Calculated properties

Calculations on Ta(NtBu)(NEt2)3 adsorbed on bare TiN(111), ending in Ti (coverage 0.68 per nm², intact) with vdW-DF2 (remark: at best metastable, as a reacted form is lower in r2SCAN+rVV10) yield a length of the shortest adsorbate-to-surface Ta-Ti bond of 2.98 Å.